Calculated properties

Within HISS, O-vacancy defect near the interface of an amorphous HfO2 film on amorphous In3GaZn2O8 (1.2 Å into the amorphous In3GaZn2O8 from interface 1, total charge 0, reaction: the O vacancy + H2 → 2 H on its cations) (remark: one path at one site in one model; not checked against measurements) is found to have an energy barrier from the initial state to the transition state of 1.00 eV, a back-reaction barrier, E_b,rev of 1.66 eV and a reaction energy, ΔE of -0.67 eV.
a Si dangling bond (backed by two N and one O) with P in place of the Si near the interface of SiO2 on Si3N4 (at a depth of 0.7 Å in amorphous Si3N4 from interface 2) was studied in HSE06 (remark: one site in one model; shallow levels aren't counted; the defect moves or rebonds away from this site), where its most stable defect charge state with the Fermi energy at the amorphous Si3N4 valence-band edge equals 2 e and its stable charge state with the Fermi level at the conduction band minimum of a-Si3N4 equals -2 e.
Within PBEsol at r²SCAN's lattice, a pair made of a carbon dopant on an oxygen site and a tin dopant on a hafnium site in m-hafnium oxide (net charge +2, oxygen site of coordination number 3, defect symmetry C1) is found to have an interatomic distance d_C–O from the defect C, averaged over 2 adjacent O atoms of 1.413 Å.
Within r²SCAN ΔSCF on r²SCAN+rVV10 geometries, an O atom (bonded to S) of intact adsorbed MeSO3H on bare Cu(111) (coverage 1.14 per nm²) (remark: not checked against measurements) is found to have a core-level O 1s binding-energy shift (relative to O bonded to S in gaseous MeSO3H, after adding the adsorbate-free surface's work function) of -1.36 eV, an initial-state part of the O 1s shift (relative to O bonded to S in gaseous MeSO3H, after adding the adsorbate-free surface's work function) of 0.49 eV and a final-state (screening) part of the O 1s shift (relative to O bonded to S in gaseous MeSO3H, after adding the adsorbate-free surface's work function) of -1.85 eV.
Within RPBE//r²SCAN+rVV10, the reaction Zr* + 4 F* + 4 HNMe2(g) → Zr vacancy + Zr(NMe2)4(g) + 4 HF(g) at a top Zr atom (originally bonded to already come out onto the surface, 6.4 Å from its site, and has 6 F) on F-covered monoclinic ZrO2(-111), 18.0 F atoms/nm² (reconstructed surface, 1.33 nm² cell) (remark: r2SCAN+rVV10 missed its lab check on which materials etch; the surface has many rebuilt forms, and lower ones may exist; the surface is metastable, as it has a lower form) is found to have a net reaction energy per atom removed of 6.24 eV.
Within r2SCAN, interstitial H in non-crystalline Ga-Zn oxide of metal ratio Ga:Zn = 1:2 (total charge +1, hydroxyl O with neighbours Ga (1.89 Å) and Zn (2.03 Å), 1.72 Å between H and the next O) (remark: a learned potential made the glass; this method's wavenumbers just missed their lab check) is found to have a ν_O-H (harmonic) of 3055 cm^-1, an O-H bond length of 0.999 Å and a Bader atomic charge of H of 0.62 e.
Within RPBE//rev-vdW-DF2, Mo(N(CH3)2)4 adsorbed on Mo(110) precovered with 11.4 H per nm² (1.75 nm² surface supercell) (remark: the same calculation in rev-vdW-DF2 missed its lab check on clean surfaces) is found to have a ΔE_ads (negative for stable adsorption) of 0.43 eV.
the gas-phase reaction CH3NCHC(CH2)OH → CH3NCHCCH + H2O was studied in ωB97M(2)//PBE0-D3(BJ) (remark: not checked against measurements), where its molar reaction enthalpy at 298 K equals 152.2 kJ/mol.
The reaction AlCl2* + F* + HCl(g) → AlCl3* + HF(g) at a top Al atom (originally bonded to 3 F and 3 O) on fluorinated α-Al2O3(0001), θ(F) = 10.2 nm⁻² (reconstructed surface, 1.37 nm² cell) was studied in rev-vdW-DF2//r²SCAN+rVV10 (remark: not checked against measurements; a state may be metastable; the starting site has a lower form; the surface has many rebuilt forms, and lower ones may exist), where its ΔE of ligand uptake equals 0.56 eV.
Al-terminated RuAl(100) with an adsorbed H atom was studied in optB88-vdW//rev-vdW-DF2 (remark: the same calculation in rev-vdW-DF2 missed its lab check), where its E_f [reference species: H2(g)] equals -0.25 eV.
La-doped layered hexagonal AlN (8.33% of cation sites, layers held flat) (on a wurtzite-phase (0001) template at -3% epitaxial strain, single quasirandom Al44La4N48 supercell) was studied in r²SCAN+rVV10 (remark: the same calculation in HSE06 missed its lab check), where its calculated E_g (counting any defect levels) equals 2.51 eV.
gaseous nBu⁻ (singlet, anion of: butyl radical) was studied in ωB97X-D3(BJ) (remark: the ion is at best metastable), where its ZPVE equals 3.163 eV.
Within r²SCAN + spin-orbit coupling, L12 PdCu3 (remark: not checked against measurements) is found to have a ρ₀λ product (constant mean free path approximation) of 8.29 ×10⁻¹⁶ Ω m².
Migration of the hydrogen interstitial in molybdenum mononitride (MoN) [Pnma, no. 62] was studied in PBEsol on rescaled r²SCAN geometries (remark: not checked against measurements), where its E_m along [010] (no ZPE) equals 1.01 eV and its migration energy E_m along [010] including r2SCAN ZPE equals 1.05 eV.
Within r²SCAN-D4//ωB97X-D3(BJ), the gas-phase electron-impact dissociative ionization WClBr3 + e⁻ → Br⁺ + WClBr2 + 2e⁻ (remark: not checked against measurements) is found to have a thermochemical reaction threshold ΔE(0 K) of 15.28 eV.
An In atom (neighbours O at 2.14, 2.16, 2.18, 2.21, 2.22 and 2.44 Å; nearest metal In at 3.20 Å; 5.08 Å from the defect) at an O vacancy (charge +1; the missing O was bonded to 2 In and 2 Zn; nearest metals Zn at 1.7 Å, In at 2.3 Å, In at 2.8 Å, Zn at 3.1 Å and Ga at 3.1 Å) in amorphous In-Ga-Zn-O (In:Ga:Zn = 1:1:2) was studied in r2SCAN (remark: not checked against measurements; a learned potential made the glass; it may ionize in a larger cell; this method's Ga and In couplings were 30 to 70% too small in two measured radicals; the isotropic part lacks core polarization; this form is never the stable one in HSE06), where its ¹¹⁵In hyperfine tensor average (A_xx + A_yy + A_zz)/3 equals 116 MHz, its smallest-magnitude principal value of the ¹¹⁵In hyperfine tensor equals 115 MHz, its principal value of A(¹¹⁵In) with the second-largest magnitude equals 115 MHz and its largest-magnitude eigenvalue of the In-115 hyperfine matrix equals 118 MHz.